DFT results

CaO4W (space group P2/c, no. 13) / LAK / computed smallest direct gap 4.160 eV